DFT results

Formula, System, Functional, Remark, "Al 2p3/2 binding energy (referenced to the vacuum level of the adsorbate-free surface, calibrated to one measured line) [eV]"
"fluorinated α-Al2O3(0001), with 15.3 bridging F per nm²", "surface Al atom (bonded to 3 O and 2 F; 1.2 Å below the adsorbate-free surface's top heavy atom) beside reacted SiH2 (turned into FH2Si (with F from the slab, on Al)), coverage 0.73 per nm²", r2SCAN ΔSCF on r2SCAN+rVV10 geometries, "its lab check passed, but had no case like this; its calibration, in a metal, may not carry over; other products may be lower", 81.68